## tetragonal Mg2PdZn5 [I4/mmm, no. 139], neutral Pd monovacancy, supercell size: 32 atoms
r2SCAN+SOC results
DOS near EF (about ±0.4 eV): 0.301 states/eV per atom